Calculated properties

crystal & space group & system & method & surface energy per unit area [J/m2] \\
\hline
Rb2CrF5 & Pnma & (101) surface, ending in Rb over 2 F & r2SCAN+U & 0.30 \\
monoclinic O$_6$PdSe$_2$ & #14 & (001) surface plane, half a plane of O termination above half a plane of O and Se & DFT-r2SCAN & 0.80 \\
orthorhombic Bi$_2$O$_5$Si & #36 & (310) surface plane, O termination above O & DFT-r2SCAN & 0.76 \\
tetragonal Pd$_2$Ti & #139 & (110) surface plane, Pd2Ti termination above Pd2Ti & DFT-r2SCAN & 1.64 \\
Tl3B3S10 & P-1 & (011) surface, ending in Tl over Tl and TlS2 & DFT-r2SCAN & 0.09 \\
B2 HfRh & - & (111) surface plane, half a plane of Hf termination above Rh & DFT-r2SCAN & 1.84 \\
monoclinic C$_3$Cr$_2$Lu$_2$ & #12 & (100) surface plane, half a plane of C termination above Lu & DFT-r2SCAN & 2.20 \\
rhombohedral F$_6$GaRh & #148 & (10$\bar{1}$1) surface plane, half a plane of Ga termination above F & DFT-r2SCAN & 1.23 \\
orthorhombic BaPb & #63 & (001) surface plane, half a plane of BaPb termination above BaPb & DFT-r2SCAN & 0.56 \\
AsSe2 & C2/m & (001) surface, ending in Se over Se and As & r2SCAN+rVV10 & 0.17 \\
Mn2Fe & C2/c & (001) surface, ending in Mn2Fe over Mn2Fe & DFT-r2SCAN & 1.99 \\
orthorhombic AlPt$_2$ & #62 & (100) surface plane, Al termination above Pt & DFT-r2SCAN & 1.93 \\
monoclinic Cl$_4$Nb & #12 & (100) surface plane, Cl termination above Cl and 2 Cl & r2SCAN+rVV10 & 0.14 \\
double perovskite O$_6$SbScSr$_2$ & #14 & (010) surface plane, 2 O termination above Sr$_2$ScSbO$_2$ & DFT-r2SCAN & 1.51 \\
Sr11Mg2Si10 & C2/m & (010) surface, ending in Sr11Mg2Si10 over Sr11Mg2Si10 & DFT-r2SCAN & 0.90 \\
tetragonal FePd$_3$ & #139 & (112) surface plane, FePd$_3$ termination above FePd$_3$ & DFT-r2SCAN & 1.59 \\